Compound & Functional & Ionization energy I [eV] & Surface electron affinity [eV] \\
\hline
1:1:1 Cl/F/H-terminated diamond (111) surface (ε = +2%) & r2SCAN & 6.25 & 2.00 \\